wurtzite-derived Zn2PN3 / r²SCAN / k²_max (thickness-shear mode) 2.1 % / maximum e31,f 0.63 C/m2 / maximum energy harvesting figure of merit 4.3 GPa